DFT results

According to ωB97M-V//r2SCAN+rVV10, the reaction O-Mo(NtBu)2(NMe2)* + H → O-Mo(NtBu)2* + HNMe2 (ligand's removal by a hydrogen atom; following O-H* + Mo(NtBu)2(NMe2)2 → O-Mo(NtBu)2(NMe2)* + HNMe2; the grafted Mo is bonded to one O of the surface) on OH-terminated α-cristobalite SiO2(101), 4.9 single SiOH/nm² (1.63 nm² surface cell) (remark: not checked against measurements; the surface has already gained unpaired spins) has an adsorption energy before reaction (negative if bound) of -0.91 eV.
According to RPBE//r2SCAN+rVV10, the reaction H2(g) + Cl* → H* + HCl(g) (exchange with a surface group; the two bonds swap partners) at a surface Si atom on Cl-passivated Si(001)-(2×1) with +3.0% biaxial in-plane strain (2.51 nm² surface cell) (remark: not checked against measurements) has an adsorption energy before reaction (negative if bound) of 0.01 eV, a reaction energy (from the separated reactants to the separated products) of 0.53 eV, a reaction energy (from the separated reactants to the adsorbed products, before desorption) of 0.58 eV and a desorption energy of the gaseous product of -0.05 eV.
At the HSE06-D3(BJ)//r2SCAN+rVV10 level, the etch step (*N)2(*NH)Si(OH) + HCOOH(g) → (*N)(*NH)Si(OCHO)(OH) + *NH (HCOOH breaking the Si-N back bond (to *N)) on (0001) face of beta-Si3N4 carrying 6.0 NH2 and 6.0 NH groups per square nanometer (1.50 nm² surface cell) (remark: not checked against measurements) shows an adsorption energy before reaction (negative if bound) of -0.69 eV, a reaction energy (from the separated reactants to the product) of 1.14 eV and a reaction energy (from the separated reactants to the product, at the best site found) of 0.35 eV.
According to rev-vdW-DF2//r2SCAN+rVV10, the etch step (*Ge)2(*SiH)GeH + HCl(g) → (*Ge)(*SiH)GeHCl + *GeH (HCl breaking the Ge-Ge back bond) on Si0.5Ge0.5(100) (2×1) reconstruction with one H on each atom of the dimers (1.22 nm² surface cell) (remark: not checked against measurements; one random arrangement of the alloy) has an adsorption energy before reaction (negative if bound) of -0.19 eV and a reaction energy (from the separated reactants to the product) of 0.09 eV.
According to rev-vdW-DF2//r2SCAN+rVV10, the etch step NF3(g) → F (on 1 Ge) + NF2 (on 1 Ge) (NF3 breaking its N-F bond) on clean Ge(100)-p(2×2) with buckled dimers (1.28 nm² surface cell) (remark: not checked against measurements) has an adsorption energy before reaction (negative if bound) of -0.18 eV and a reaction energy (from the separated reactants to the product) of -2.93 eV.
According to r2SCAN+rVV10, the reaction Si-H* + HfCl4 → Si-HfCl3* + HCl (ligand exchange on a hydrogen-ended surface) on 4H-SiC(0001), with one H on each top Si atom (0.98 nm² cell) (remark: not checked against measurements; on the hexagonally stacked one of this polytype's two terraces) has an adsorption energy before reaction (negative if bound) of -0.32 eV, a reaction energy (from the separated reactants to the separated products) of 2.22 eV, a reaction energy (from the separated reactants to the adsorbed products, before desorption) of 2.02 eV and a desorption energy of the gaseous product of 0.20 eV.